Simulation summary

HISS gives Pt5Ni3Ge7Si (Pm) a density of states within about 0.4 eV of the Fermi level of 0.205 states/eV per atom. DFT-LDA predicts that Ge_Ca⁰ (8-fold site) in calcium silver germanide (Ca4Ag3Ge) (R-3m) (32-atom cell) has a density of states within about 0.4 eV of the Fermi level of 0.423 states/eV per atom.